{"formula": "a-WO3 with 4.1 OH/nm² (W native oxide model)", "case": "butanethiol adsorbed, 1.46 nm² cell", "xc": "transition-state theory on optB88-vdW//r2SCAN+rVV10", "remark": "not checked against measurements; one patch of a glass that a learned potential made", "activation energy of non-dissociative desorption at 250 °C (Arrhenius) [eV]": 0.91, "log10(k_des/s⁻¹) for molecular desorption at 150 °C": 6.4, "log10(k_des/s⁻¹) for molecular desorption at 250 °C": 8.5, "log10(k_des/s⁻¹) for molecular desorption at 350 °C": 9.9, "log10(k_des/s⁻¹) for molecular desorption at 450 °C": 10.9}
{"formula": "gas-phase dissociative ionization e⁻ + PHMe → PMe + H⁺ + 2 e⁻", "xc": "ωB97M-V//ωB97X-D3(BJ)", "remark": "not checked against measurements", "thermodynamic threshold energy at 0 K [eV]": 16.69}
{"formula": "aq. reaction producing SiH(OH)2(GeH3) + GeH4 from H2O + SiH(OH)(GeH3)2", "case": "undissociated molecules at 1 mol/L in pure water, no explicit solvent", "xc": "ωB97M-V/C-PCM//B3LYP-D4", "remark": "checked against only a few measurements", "Gibbs free energy of reaction at 25 °C [kJ/mol]": -99.6}
{"formula": "the gas-phase dissociation CuClBr⁺ (rearranged) → CuCl + Br⁺", "xc": "ωB97M-V//ωB97X-D3(BJ)", "remark": "not checked against measurements; the double hybrid and the other functionals disagree", "dissociation energy D_0 [eV]": 3.70}